First-principles data

* amorphous In-Ga-Zn-O (In:Ga:Zn = 2:3:1), O atom (bonded to 1 In, 2 Ga and 1 Zn at 1.84 to 2.45 Å), defect-free, quenched sample 5: DFT-r2SCAN (remark: such values missed their lab check; a learned potential made the glass) ¹⁷O quadrupole coupling C_Q (eQV_zz/h) 2.97 MHz, η_Q 0.64
* amorphous In-Ga-Zn-O (In:Ga:Zn = 3:2:1), O atom (bonded to 2 Ga and 1 Zn; 3.85 Å from the defect) at an O vacancy with one H 2.9 Å away (charge -1; as H on metal; the missing O was bonded to 1 In, 1 Ga and 2 Zn; the metals nearest to the vacant site are Ga at 1.7 Å, In at 1.9 Å, Zn at 2.2 Å, Zn at 2.3 Å and In at 3.6 Å): HSE06 on r²SCAN geometries (remark: such values missed their lab check; a learned potential made the glass; it may ionize in a larger cell; metals trap two of the electrons, and in HSE06 such forms are almost never as stable as charge +1) ¹⁷O quadrupole coupling C_Q (eQV_zz/h) 6.00 MHz